Calculated properties

Compound & Symmetry & Theory & Result \\
\hline
ClLaO$_{7}$Pb$_{6}$ & C2/m, no. 12 & r2SCAN+rVV10 & hole DOS mass m$_{dh}$ 4.1 m_0; effective density of states in the valence band at 300 K 2e+20 per cm³; splitting of the top two valence bands 0.08 eV \\
C14H26Mo2N3NaO17 & P1 & r2SCAN+U+rVV10 & total magnetic moment per atom 0.00 μB per atom \\
Fe$_{3}$Ni$_{2}$O$_{24}$P$_{6}$Ti & R3, no. 146 & r2SCAN+U & electron occupation of the 3p subshell per phosphorus atom 1.0; band center ε_3p − E$_{F}$ of occupied P states -5.22 eV; electron occupation of the 2p subshell per oxygen atom 5.1; band center ε_2p − E$_{F}$ of occupied O states -3.03 eV \\
BaMo2(P2O7)2 & C2/c & HSE06 & computed band gap E$_{g}$ 3.88 eV \\
Ca5AgCl12 & C2/m & r2SCAN+rVV10 & magnetic moment on the silver atom 0.40 μB \\
Cs$_{2}$O$_{2}$PtRb & Pnnm, no. 58 & r2SCAN+rVV10 & absolute value of eQV_zz/h at the rubidium nucleus 42.3 MHz; highest NQR transition frequency for Rb 21.7 MHz; V$_{zz}$(O) -8.45 ×10²¹ V/m²; O-site field-gradient asymmetry parameter 0.02; absolute value of eQV_zz/h at the oxygen nucleus 5.23 MHz; highest NQR transition frequency for O 1.57 MHz \\
LiAuGa2Te4 & I-4 & r2SCAN+rVV10 & formation enthalpy -0.47 eV atom⁻¹ \\
As$_{2}$RuSc$_{6}$ & P-62m, no. 189 & r²SCAN & unscreened free-carrier plasma energy ħω_p 1.68 eV; lowest plasmon energy ħω_pl 15.56 eV; plasmonic quality factor −ε$_{1}$/ε$_{2}$ at 633 nm 0.01; solar absorptance of an opaque sample 50 %; visible light transmittance of a 10 nm film 41 %; average interband ε₂ between 800 and 2500 nm 34 \\